First-principles data

We ran DFT (PBEsol) on the (11-20) face of Pt2RhRu3 (P3m1) (8.1 Å thick film) and found that its electron work function is 4.91 eV.